{"formula": "monoclinic HfO₂", "case": "defect pair of a H interstitial and an O interstitial (Hᵢ–Oᵢ), total magnetization (μB): 1 for q = 0, 0 for q = -1", "xc": "HISS", "remark": "one charge is never the lowest (negative U); the host also self-traps holes; such barriers missed their lab check, and real ones can be far lower", "Marcus barrier for hole capture in charge state -1 [eV]": 0.02}